DFT results

the reaction Ru(C6H6)(chd)(g) + 24 H2O(g) → Ru(s) + 12 CO2(g) + 31 H2(g) (chd: 1,3-cyclohexadiene) was studied in ωB97M(2) with measured sublimation enthalpies (remark: the same calculation in ωB97M-V missed its lab check), where its reaction enthalpy at 298 K equals 8.80 eV. polar Pca2₁ Hf0.5Zr0.5O2 containing La on 6.25% of cation sites together with compensating O-site vacancies on 1.56% of O sites (stress-free, one quasi-random Hf15Zr15La2O63 cell, uniform polarization reversal with oxygen crossing the cation planes, through Pbcm) was studied in HSE06 on r2SCAN+rVV10 geometries, where its calculated band gap (at the transition state) equals 5.05 eV. Within rev-vdW-DF2, solid Ru(C11H19Si)2 (C11H19Si has SMILES CC(C)(C)[Si](C)(C)[c-]1cccc1) (molecular crystal, space group Pbcn, 4 formula units per primitive cell, hypothetical packing copied from the Fe analogue) is found to have a mean Ru-C bond length of 2.179 Å, a shortest intermolecular C-C contact of 3.04 Å, a shortest intermolecular H-H contact of 2.10 Å and a shortest intermolecular C-H contact of 2.80 Å. SiMe3(NMe2) adsorbed on bare monoclinic HfO2(001) (coverage 0.95 per nm², intact) was studied in RPA@PBEsol//r2SCAN+rVV10 (remark: not checked against measurements; the surface is metastable, as it has a lower form; a bond of the surface opens), where its adsorption energy (negative if bound) equals -1.29 eV. Within transition-state theory on rev-vdW-DF2//r2SCAN+rVV10, butanethiol adsorbed on AlN(0001), with NH2 on three in four of the top Al atoms and NH3 on the rest (1.00 nm² cell, gas at 10 Pa) (remark: not checked against measurements; the polar slab has an unscreened field) is found to have a log10 of the equilibrium fractional coverage by the intact molecule, ignoring reactions (250 °C) of -9.1. Within LAK ΔSCF on r2SCAN geometries, an O atom (neighbours Zn at 1.98 Å (which has 4 O), Zn at 2.08 Å (4 O), In at 2.14 Å (6 O), In at 2.16 Å (6 O)) in amorphous multicomponent oxide with In, Ga and Zn cations in a mole ratio of 3:1:2 (defect-free, quenched sample 6) (remark: not checked against measurements; a learned potential made the glass) is found to have a core-level O 1s binding-energy shift (relative to its element's mean in the defect-free film) of -0.09 eV. Within HSE06+D3(BJ), an O vacancy near the interface of amorphous HfO2 on single-layer MoS2 (3.1 Å into the amorphous HfO2 from interface 1, at a site bonded to 3 Hf) (remark: one site in one model) is found to have a net spin moment (charge state +1) of 1 μB, a shortest distance across the vacancy, Hf-Hf (charge state +1) of 3.31 Å and a largest Hirshfeld spin of one atom, on Hf (charge state +1) of 0.35 μB. Within r2SCAN+rVV10, the reaction O-H* + CoCp2 → O-Co(C5H5)* + CpH (CoCp2 = bis(cyclopentadienyl)cobalt) at a full inhibitor layer of (dimethylamino)trimethylsilane (bound by SiMe3(NMe2) + H* → SiC3H9* + C2H7N; 0.7 per nm²) on methylated a-SiO2 (SiOCH model) with 2.8 Si-CH3 and 1.4 OH per nm² (1.45 nm² cell) (remark: one patch of a glass that a learned potential made; the slab may have a lower form) is found to have a reacting H-C distance at the transition state of 1.38 Å, a reacting Co-O distance at the transition state of 1.92 Å, a reacting O-H distance at the transition state of 1.24 Å, a reacting Co-C distance at the transition state (shortest of 5) of 2.15 Å and a reacting Co-C distance at the transition state (longest of 5) of 3.40 Å.